HSE predicts that arsenic-substituted GaN in the wurtzite structure at an anion-site concentration of 2.08% (stress-free, Ga48N47As cell, single domain) (remark: the same calculation in r2SCAN+rVV10 missed its lab check) has a piezoelectric constant d33 of 2.5 pm/V, a piezoelectric constant d31 of -1.3 pm/V, a piezoelectric constant d15 of -2.8 pm/V and a piezoelectric constant d33,f of a clamped film (along c) of 1.87 pm/V.